{"formula": "tetragonal AlAsAu2Se4", "sg": "#82", "xc": "PET-OMat-S (machine-learned potential)", "remark": "without LO-TO splitting", "top zone-centre optical mode [cm-1]": 311}
{"formula": "trigonal AlCu2FeO4", "sg": "#164", "xc": "PET-OMat-S (machine-learned potential)", "remark": "without LO-TO splitting", "top zone-centre optical mode [cm-1]": 766}
{"formula": "tetragonal B2Co2LaLu2O3", "sg": "#139", "xc": "PET-MAD-S 1.6 (machine-learned potential)", "remark": "without LO-TO splitting", "top zone-centre optical mode [cm-1]": 542}
{"formula": "trigonal ordered MoZrS2.5Te1.5", "sg": "#156", "xc": "rVV10", "remark": "without LO-TO splitting", "top zone-centre optical mode [cm-1]": 364}
{"formula": "CrFe2Cu", "sg": "I4/mmm", "xc": "DFT (r2SCAN)", "remark": "doubtful; without LO-TO splitting", "top zone-centre optical mode [cm-1]": 284}
{"formula": "monoclinic lead thiosilicate (Pb2SiS4)", "sg": "#11", "xc": "DFT (PBEsol)", "remark": "without LO-TO splitting", "top zone-centre optical mode [cm-1]": 530}
{"formula": "Ge3Si", "sg": "P21/m", "case": "+1% biaxial strain in the (001) plane", "xc": "DFT-LDA", "remark": "without LO-TO splitting", "top zone-centre optical mode [cm-1]": 467}
{"formula": "ZnMnO2F2", "sg": "Cmmm", "xc": "rVV10", "remark": "without LO-TO splitting", "top zone-centre optical mode [cm-1]": 671}
{"formula": "monoclinic BrC5F2I2N", "sg": "#14", "xc": "r2SCAN+D3(BJ)", "remark": "without LO-TO splitting", "top zone-centre optical mode [cm-1]": 1575}
{"formula": "Y3ZrO", "sg": "Pm-3m", "xc": "SevenNet-l3i5 (machine-learned potential)", "remark": "without LO-TO splitting", "top zone-centre optical mode [cm-1]": 274}
{"formula": "cubic PRhRu", "sg": "#216", "xc": "DFT (PBEsol)", "remark": "without LO-TO splitting", "top zone-centre optical mode [cm-1]": 351}
{"formula": "trigonal Pt4Se8Te2V", "sg": "#156", "xc": "rVV10", "remark": "without LO-TO splitting", "top zone-centre optical mode [cm-1]": 222}
{"formula": "orthorhombic Cu2Ni5", "sg": "#71", "xc": "PET-OMat-S (machine-learned potential)", "remark": "without LO-TO splitting", "top zone-centre optical mode [cm-1]": 276}
{"formula": "monoclinic Cs2I4O2U", "sg": "#12", "xc": "BEEF-vdW", "remark": "without LO-TO splitting", "top zone-centre optical mode [cm-1]": 903}
{"formula": "Nb2GaAl3", "sg": "R-3m", "xc": "BEEF-vdW", "remark": "without LO-TO splitting", "top zone-centre optical mode [cm-1]": 530}
{"formula": "rhombohedral Pb4Te7Zn3", "sg": "#160", "xc": "PET-OMat-S (machine-learned potential)", "remark": "without LO-TO splitting", "top zone-centre optical mode [cm-1]": 161}
{"formula": "cubic HgMgPdZr", "sg": "#216", "xc": "DFT (PBEsol)", "remark": "without LO-TO splitting", "top zone-centre optical mode [cm-1]": 239}
{"formula": "cubic Cd3Cr", "sg": "#221", "xc": "DFT (PBEsol)", "remark": "not the ground state; without LO-TO splitting", "top zone-centre optical mode [cm-1]": 168}
{"formula": "ZrGeW2Si2", "sg": "Amm2", "xc": "PET-OMAD-S (machine-learned potential)", "remark": "without LO-TO splitting", "top zone-centre optical mode [cm-1]": 409}
{"formula": "Ag5RhPt2", "sg": "P3m1", "xc": "MACE-MPA-0 (machine-learned potential)", "remark": "without LO-TO splitting", "top zone-centre optical mode [cm-1]": 157}
{"formula": "cubic CaNaSnTl", "sg": "#216", "xc": "rev-vdW-DF2", "remark": "without LO-TO splitting", "top zone-centre optical mode [cm-1]": 162}
{"formula": "monoclinic C2H5N7O4", "sg": "#14", "xc": "HSE06+D3(BJ)", "remark": "without LO-TO splitting", "top zone-centre optical mode [cm-1]": 3468}
{"formula": "monoclinic CoInY", "sg": "#12", "xc": "hybrid DFT (HSE06)", "remark": "doubtful: it relaxed to a cell whose proportions differ from the given one's by over 8%; without LO-TO splitting", "top zone-centre optical mode [cm-1]": 227}
{"formula": "tetragonal Al4Fe5Sn", "sg": "#123", "xc": "SevenNet-l3i5 (machine-learned potential)", "remark": "without LO-TO splitting", "top zone-centre optical mode [cm-1]": 333}